Computed values

[MACE-MPA-0 (machine-learned potential)] ScAlIn2O6 in R3, no. 146: Debye temperature from elastic constants = 542.2 K
[MS2] Sn2S3Se in Cm, sheet, 2 layers (remark: doubtful): ionization potential = 6.35 eV
[GGA-PBEsol] ScInGa2O6 in R3, no. 146: heat of formation = -2.26 eV/atom
[DFT-LDA] WSTe in R3m, no. 160, 2D sheet, number of layers: 1: calculated band gap = 1.37 eV
[GGA-PBE] Ge3Si3N8 in R-3m, no. 166, Li_i^× center, 28-atom cell, chemical potentials of the pure elements: formation energy E_f = 2.67 eV
[PBE+D3(BJ)] beta-InSe in P63/mmc, neutral Se vacancy, under -4.5% of biaxial strain in the (0001) plane, 32-atom cell, In-rich: formation energy E_f = 0.96 eV
[GGA-PBE] Co2B in I4/mcm: unit-cell edge length a = 4.949 Å, c = 4.254 Å; vs observed: a = 5.015, c = 4.22 Å (tetragonal)
[PBE+D3(BJ)] HfSSe in P3m1, sheet, 3 layers: cleavage energy = 0.44 J m⁻²
[GGA-PBEsol] CoNiSi in F-43m, no. 216: unit-cell edge length a = 5.289 Å
[PBE0@PBE] beta-silicon nitride(0001) slab in P63/m, no. 176, 7.3 Å thick: ionization potential = 7.07 eV
[DFT-LDA] PtNiAl3 in P3m1, no. 156: D(E) averaged from about 0.2 eV below to about 0.2 eV above EF = 0.211 states/eV per atom
[GGA-PBEsol] rutile VO2 in P42/mnm, (100) surface, 9.1 Å film (remark: doubtful): WF = 5.70 eV; vs observed: VO2 (P21/c): work function 4.81 eV